1. Bi10Te3 in R-3m, neutral Bi-on-Te antisite (6-fold site), 52-atom cell: r2SCAN+D3(BJ) average nearest-neighbor outward relaxation at the defect site -0.032 Å, largest displacement of a host atom 0.051 Å
2. LaKO2 in No. 194, neutral missing potassium atom (V_K), 32-atom simulation cell: r2SCAN average nearest-neighbor outward relaxation at the defect site 0.135 Å, largest displacement of a host atom 0.136 Å
3. In3Al2Sb5 in Cm, neutral In-on-Al antisite (site 1 of 2), 30-atom cell: r2SCAN average nearest-neighbor outward relaxation at the defect site 0.123 Å, largest displacement of a host atom 0.137 Å
4. MgPb3Sn2Te6 in P-1, neutral Te vacancy (next to 2 Mg, 3 Pb and 1 Sn), 36-atom cell: r2SCAN average nearest-neighbor outward relaxation at the defect site -0.094 Å, largest displacement of a host atom 0.596 Å
5. Ga7AlTe4Se4 in P3m1, neutral Ga vacancy (site 6 of 7), 48-atom cell: r2SCAN+D3(BJ) average nearest-neighbor outward relaxation at the defect site -0.649 Å, largest displacement of a host atom 2.238 Å
6. Ga5InPSb5 in No. 156, neutral missing gallium atom (V_Ga) (site 5 of 5), 36-atom simulation cell: r2SCAN average nearest-neighbor outward relaxation at the defect site -0.306 Å, largest displacement of a host atom 0.329 Å
7. Ti7Al in Fm-3m, neutral Ti vacancy (next to 12 Ti), 32-atom cell: r2SCAN average nearest-neighbor outward relaxation at the defect site 0.046 Å, largest displacement of a host atom 0.046 Å
8. Co3Se4O10Cl2 in No. 12, neutral missing selenium atom (V_Se), 38-atom simulation cell: r2SCAN average nearest-neighbor outward relaxation at the defect site -0.052 Å, largest displacement of a host atom 1.451 Å
9. InAu4Sr2Si3 in No. 115, neutral missing silicon atom (V_Si) (4-fold site), 30-atom simulation cell: r2SCAN average nearest-neighbor outward relaxation at the defect site 0.230 Å, largest displacement of a host atom 0.260 Å
10. GaRh6Hf in No. 123, neutral missing rhodium atom (V_Rh) (site 1 of 2), 32-atom simulation cell: r2SCAN average nearest-neighbor outward relaxation at the defect site -0.019 Å, largest displacement of a host atom 0.047 Å
11. MoNb2Ta2Se10 in No. 160, neutral missing selenium atom (V_Se) (site 2 of 10), 45-atom simulation cell: r2SCAN+D3(BJ) average nearest-neighbor outward relaxation at the defect site 0.266 Å, largest displacement of a host atom 0.551 Å
12. Al7Ni2Co5 in No. 12, neutral antisite cobalt on the nickel sublattice (Co_Ni), 28-atom simulation cell: r2SCAN (remark: doubtful: a label or description may not fit the structure that was computed) average nearest-neighbor outward relaxation at the defect site -0.008 Å